First-principles data

Within DFT (PBEsol), RhCu3 (space group #47) is found to have a formation energy of 0.07 eV/atom.

Within DFT (r2SCAN), HfTi5W2Zn4 (space group #139) is found to have a formation energy of -0.18 eV/atom.